DFT results

P at the Σ9 (114)[1-10] symmetric tilt grain boundary in fcc Cu, one solute atom per 1.08 nm²
functional: DFT (r2SCAN)
remark: not checked against measurements; the fracture surfaces are metastable
surface binding energy of the solute relative to a substitutional site in bulk Cu, negative for binding, at the most stable site on either fracture surface: -1.26 eV

Mo at the coincidence interface of Cu(111) with bcc Ta(110), one solute atom per 0.78 nm², matched at 14:10 surface cells, rotated by 10.2°, Ta strained by 3.1% and -2.7%
functional: DFT (r2SCAN)
remark: not checked against measurements; an idealized interface, with no sites tried inside the Ta; the conductor would break within itself first
fracture-surface segregation energy of a solute in Cu, from a bulk substitutional site to the Cu fracture surface, negative if bound: -0.12 eV

atomic cobalt at the coherent boundary between (111)-oriented Cu and two-layer h-BN, one solute atom per 0.66 nm², matched at 1:1 surface cells, rotated by 0°, BN strained by 0.7% and 0.7%
functional: r2SCAN+rVV10
remark: not checked against measurements; an idealized interface, with no sites tried inside the BN; includes a transfer of charge that parted faces wouldn't have
fracture-surface segregation energy of a solute from a substitutional site in bulk Cu to the BN fracture surface, negative if bound: 3.61 eV